At the r²SCAN+D3(BJ) level, laurite (RuS₂) shows a bulk elastic modulus of 190 GPa.
At the MS2 level, Sc2HfPd [P4/mmm] shows an E_form of -0.38 eV atom⁻¹.